Calculated properties

Task: estimate the VASP (PBE) result for the Rh(100) surface at 600 K under an incident Rh flux of 0.65 ML/s.
Answer: adatom diffusion barrier on a flat terrace 0.800 eV, step-down diffusion barrier 1.03 eV, log₁₀ of the island density N in cm⁻² 12.46, fraction of the seed layer still exposed at 1 ML 29.3 % and atoms exchanged into the seed 0.0 %